DFT results

* BaMgIrZn$_{2}$ (P4/mmm): r²SCAN average imaginary part of the interband relative permittivity (800–2500 nm) 5.1
* ScPd$_{4}$Sn (C2/m): r²SCAN average imaginary part of the interband relative permittivity (800–2500 nm) 36
* Rh$_{2}$IrSn$_{4}$ (C2/m): r²SCAN average imaginary part of the interband relative permittivity (800–2500 nm) 21